- ZrO2(001) (monoclinic phase, bare surface), etch step SF6(g) → F (on 2 Zr) + SF5 (on 1 O and 1 Zr) (SF6 breaking its S-F bond), 1.07 nm² cell: r2SCAN+rVV10 (remark: the surface is metastable, as it has a lower form) Bader charge of the reacting Zr atom at the transition state 2.67 e, Bader charge of the reacting O atom at the transition state -1.00 e, Bader charge of the reacting S atom at the transition state 3.49 e, Bader charge of the reacting F atom at the transition state -0.71 e